{"compound": "pristine Cu(110)", "system": "Cl atom (in ClH2Si; bonded to Si) of the adsorbed product of the step SiH2Cl2 → SiH2Cl* + Cl*, adsorption density 0.93 nm⁻²", "method": "r²SCAN ΔSCF on r²SCAN+rVV10 geometries", "remark": "not checked against measurements; the product may have lower forms", "ΔBE(Cl 2p3/2) vs. Cl bonded to Si in SiH2Cl2(g) (adsorbate-free surface work function Φ added) [eV]": -2.99, "Cl 2p3/2 BE shift, initial-state part (adsorbate-free surface WF added, reference: Cl bonded to Si in gas-phase SiH2Cl2) [eV]": -0.24, "Cl 2p3/2 BE shift due to final-state effects, referenced to Cl bound to Si in SiH2Cl2 vapor (WF of the adsorbate-free surface added to the BE) [eV]": -2.75}
{"compound": "hydroxylated α-Al2O3(0001) surface with 15.3 bridging OH groups per nm²", "system": "band of the O-H stretch of hydrogen-bonded OH bonded to two Al (3 modes per cell) at the reacting site after the step O-H* + SiCl4 → O-SiCl3* + HCl, 1.4 nm² surface cell", "method": "PBEsol", "remark": "the product may have lower forms", "mean bond distance of the stretching bonds [Å]": 0.973}
{"compound": "gas-phase reaction RuCl4 + HCOOH → Ru(HCOO)Cl3 + HCl", "method": "transition-state theory with Eckart tunneling on ωB97M-V//ωB97X-D3(BJ)", "remark": "this method missed its lab check on rates; a ground state's spin is unsure; needs a change of spin, so may be far slower; another path, which needs no crossing of spins, may set the rate", "common logarithm of the limiting high-pressure second-order rate constant in cm³/(molecule·s) at 100 °C via the triplet pathway": -17.6, "common logarithm of the limiting high-pressure second-order rate constant in cm³/(molecule·s) at 200 °C via the triplet pathway": -16.7, "common logarithm of the limiting high-pressure second-order rate constant in cm³/(molecule·s) at 300 °C via the triplet pathway": -16.1, "common logarithm of the limiting high-pressure second-order rate constant in cm³/(molecule·s) at 400 °C via the triplet pathway": -15.6}
{"compound": "gas-phase dissociative ionization e⁻ + CrCp(OH) → Cr(OH) + Cp⁺ + 2 e⁻", "method": "B2GP-PLYP-D3(BJ)//ωB97X-D3(BJ)", "remark": "not checked against measurements", "thermochemical threshold at 0 K [eV]": 11.57}
{"compound": "Si(111), with one Cl on each top Si atom", "system": "etch step Br2(g) → 2 Br (near the surface, with no covalent bond to it), with none of the surface's bonds parted (the first reaction of Br2 near the Si-Si back bond of (*Si)3SiCl), 1.15 nm² cell", "method": "r²SCAN+rVV10", "remark": "the path was followed in a higher electronic state", "zero-point vibrational energy correction to the reaction energy, separated reactants to product [eV]": -0.01}
{"compound": "amorphous indium gallium oxide with an atomic In:Ga ratio of 1:5", "system": "Ga atom (bonded to 4 O; 2.54 Å from the defect) at interstitial H (charge +1; as a hydroxyl; nearest metals Ga at 2.2 Å, Ga at 2.5 Å, In at 2.6 Å, Ga at 2.8 Å and Ga at 3.0 Å)", "method": "HSE06 on r²SCAN geometries", "remark": "such values missed their lab check; a learned potential made the glass", "C_Q (e²qQ/h) of ⁷¹Ga [MHz]": -20.8}
{"compound": "monoclinic HfO2", "space_group": "P21/c", "system": "complex formed by a substitutional Y impurity at the Hf site and a substitutional Zr impurity at the Hf site, charge 0, spin 1/2, about C1 symmetry, nucleus: O with 3 Hf at 2.04 to 2.16 Å, 2.74 Å from the atom with the most spin", "method": "HSE06", "¹⁷O HFC principal value Aii (lowest in magnitude) [MHz]": 0.15, "principal component of A(¹⁷O) with the second-largest magnitude [MHz]": -0.22, "principal component of A(¹⁷O) with the largest absolute value [MHz]": -32.7, "core spin-polarisation contribution to A_iso(¹⁷O) [MHz]": 9.14}
{"compound": "amorphous Si36O75H6 cell representing SiO2 with one OH per six silicon atoms", "system": "reaction Si-O + CH3OH → Si-OCH3 + H-O of one molecule with one Si-O bond, representative scissile bond of 1.61 Å, attacked Si center 4-fold coordinated by O, departing O 2-fold by Si with a bond angle of 156°", "method": "transition-state theory on r²SCAN+rVV10", "remark": "not checked against measurements; the glass is a bond-switching model; no tunnelling or back reaction", "log10 of the pre-exponential factor in s⁻¹ at 900 °C, including the zero-point contribution": 13.0}
{"compound": "vitreous Ga2O3", "system": "reaction Ga-O + H2S → Ga-SH + H-O of one molecule with one Ga-O bond, at one 1.79 Å bond picked for a low transition state and for a low product, with the attacked Ga bonded to 4 O, and the leaving O to 2 Ga at an angle of 103° to the bond, with the molecule beside it, before it reacts", "method": "r²SCAN+rVV10", "remark": "a learned potential made the glass", "leaving-group distance d(Ga–O_lg) at the attacked Ga [Å]": 1.84, "separation between the Ga under attack and the incoming molecule's S [Å]": 3.17, "distance between the attacking molecule's sulfur and the transferring hydrogen [Å]": 1.40, "r(leaving O···transferred H) [Å]": 1.65}
{"compound": "elementary step NiCl2(ads) → NiCl(ads) + Cl(ads) on CH3-precovered (7.6 nm⁻²) δ-Ni2Si(100) with Ni termination, indexed in the b < a < c setting", "system": "supercell area of 1.05 nm²", "method": "r²SCAN+rVV10//rev-vdW-DF2", "remark": "this method puts whole depositions too far uphill; the surface itself rearranges; the layer rearranges into a higher form than its reference, and a lower one may exist; the search may have missed a lower arrangement of the layer", "ΔE of reaction with adsorbates at infinite separation [eV]": -0.37}
{"compound": "Sn-doped polar orthorhombic ZrO2 (Pca2₁) with Sn on 6.25% of cation sites", "system": "(001) film, -2% biaxial strain, one Zr30Sn2O64 SQS", "method": "HSE06 on r²SCAN+rVV10 geometries", "remark": "not checked against measurements", "calculated band-gap energy (counting any defect levels) [eV]": 5.41}
{"compound": "W(CH3)6 + SiH2Cl2 → W(CH3)5Cl + SiH2ClCH3 (gas-phase ligand exchange)", "method": "ωB97M-V//ωB97X-D3(BJ)", "Eckart tunneling correction factor for the highest transition state at 100 °C": 1, "Eckart tunneling correction factor for the highest transition state at 200 °C": 1, "Eckart tunneling correction factor for the highest transition state at 300 °C": 1, "Eckart tunneling correction factor for the highest transition state at 400 °C": 1}
{"compound": "amorphous gallium zinc oxide with an atomic Ga:Zn ratio of 1:5", "system": "Zn atom (with a share of the trapped electrons; neighbours O at 1.96, 2.06 and 2.20 Å; nearest metal Zn at 2.42 Å; 2.44 Å from the defect) at interstitial H (charge -1; as a hydroxyl; nearest metals Zn at 2.3 Å, Zn at 2.3 Å, Zn at 2.4 Å, Zn at 2.6 Å and Zn at 2.9 Å)", "method": "HSE06 on r²SCAN geometries", "remark": "such values missed their lab check; a learned potential made the glass; it may ionize in a larger cell; metals trap two of the electrons, and in HSE06 such forms are almost never as stable as charge +1; includes a lasting rearrangement of the glass", "⁶⁷Zn C_Q [MHz]": -25.6, "ηQ": 0.68}
{"compound": "ZnSe", "system": "substitutional P impurity at the Se site, lowest-energy configuration for each charge state", "method": "HSE06", "remark": "not checked against measurements", "relaxation volume in charge state 0 [Å³]": -3.5, "slope of the defect formation energy versus biaxial strain in the (001) plane (tensile positive) for charge state 0 [meV/%]": 12, "strain derivative of the defect formation energy for uniaxial stress along [110] (tensile strain positive), charge state 0, minimum over defect orientations [meV/%]": -7, "strain derivative of the defect formation energy for uniaxial stress along [110] (tensile strain positive), charge state 0, maximum over defect orientations [meV/%]": 19}
{"compound": "the reactant complex of the gas-phase ligand exchange IrCl3 + Al(C2H5)3 → Ir(C2H5)Cl2 + Al(C2H5)2Cl", "system": "triplet", "method": "ωB97X-D3(BJ)", "Ir–H Mayer BO (additional inter-reactant bond)": 0.21, "net charge of the first reactant fragment from Hirshfeld population analysis [e]": -0.31, "total spin population on the atoms of the first reactant": 1.07}
{"compound": "pristine Al(111)", "system": "F atom (in F4W; bonded to W) of the adsorbed product of the step WF5* → WF4* + F* (earlier: WF6 dissociates at its bond to F), adsorption density 0.91 nm⁻²", "method": "PBEsol ΔSCF on r²SCAN+rVV10 geometries", "remark": "not checked against measurements; not fully relaxed in its magnetic state; may be in another magnetic state; the product may have lower forms", "ΔBE(F 1s) vs. F bonded to W in WF6(g) (adsorbate-free surface work function Φ added) [eV]": -4.70}